Q: What does r²SCAN+rVV10 give for the reaction SiCl2(g) + Cl* → SiCl3* (insertion in a surface bond) at a surface Si atom on Cl-covered Si(111) (1.15 nm² cell)?
A: The d(Si–Si) at the TS (bond formed) is 2.78 Å, the d(Si–Cl) at the TS (bond formed) is 2.30 Å, the TS bond length of the Si–Cl bond that is cleaved is 2.27 Å and the lower bound on the magnitude of the imaginary frequency at the transition state is 128 1/cm.